DFT results

Ca3CuFe12Ti16O48 in P1, no. 1 / r2SCAN+U (remark: the magnetic order is undecided) / net moment: 0.1 μB per atom
Sr3NiZn2 in Pnma, no. 62 / r2SCAN+rVV10 / shear modulus: 13 GPa / Young's modulus: 33 GPa
Ag2InAlSe4 in I-4, no. 82 / HSE06+D3 / volume: 25 Å³ per atom
CuIn3P2Te2 in P-4m2, no. 115 / r2SCAN+rVV10 / bulk modulus: 61 GPa
WO3 in Pbcm, no. 57 / HSE / energy of formation: -2.1 eV per atom [experiment: WO3 (P21/c): formation enthalpy -200 kcal/mol]
Ti6HgTl in Pm-3, no. 200 / r²SCAN / shear modulus: 75 GPa / Young's modulus: 185 GPa
Tm2(CN2)3 in C2/m / r²SCAN / energy of formation: -1.0 eV per atom
Ca3GeN3 in R-3, no. 148 / r2SCANh / net moment: 0.0 μB per atom